With r2SCAN+rVV10, we obtain for a substrate-free ZrO2 film 5 cation layers thick, cut parallel to the (110) plane of the monoclinic P21/c crystal (nothing adsorbed on either face) (remark: not checked against measurements) an average bond distance in metal layer 1 counting from the face with the higher vacuum energy of 2.051 angstrom, an average bond distance in metal layer 2 counting from the face with the higher vacuum energy of 2.155 angstrom, an average bond distance in metal layer 3 counting from the face with the higher vacuum energy of 2.137 angstrom, an average bond distance in metal layer 4 counting from the face with the higher vacuum energy of 2.139 angstrom and an average bond distance in metal layer 5 counting from the face with the higher vacuum energy of 2.079 angstrom. Calculations on Co4 cluster adsorbed on clean MgO(100) (most stable structure located, not reacted with the substrate) with r2SCAN+rVV10 (remark: this method missed its lab check; the reference is hcp Co, though this method puts fcc lower) yield a ΔE per atom relative to bulk metal of 2.26 eV. Calculations on the gas-phase reaction Mo(iPrCp)2H2 + NH3 → Mo(iPrCp)2H(NH2) + H2 with transition-state theory on ωB97M-V//PBE0-D3(BJ) (remark: not checked against measurements; the barrier from the reactants' complex may be much higher) yield a log10(k′/s⁻¹), with k′ the pseudo-first-order rate constant at 100 Pa co-reactant and 200 °C of -28.1, a log10(k′/s⁻¹), with k′ the pseudo-first-order rate constant at 100 Pa co-reactant and 300 °C of -22.7 and a log10(k′/s⁻¹), with k′ the pseudo-first-order rate constant at 100 Pa co-reactant and 400 °C of -18.9. With detailed balance with unit sticking on optB88-vdW//rev-vdW-DF2, we obtain for CH3CH2NHCH3 on Ir(111) (remark: the same calculation in rev-vdW-DF2 missed its lab check on binding energies) a lg(k_des/s⁻¹) at T = 200 °C of 1.5, a lg(k_des/s⁻¹) at T = 300 °C of 4.3 and a lg(k_des/s⁻¹) at T = 400 °C of 6.2.